First-principles data

When Pr3CCl5 (space group C2/c) is calculated with r²SCAN+rVV10, the stiffness coefficient c11 is 78.2 GPa, the stiffness coefficient c12 is 22.4 GPa, the stiffness coefficient c13 is 16.7 GPa, the stiffness coefficient c22 is 60.6 GPa, the stiffness coefficient c23 is 33.6 GPa and the stiffness coefficient c33 is 65.3 GPa.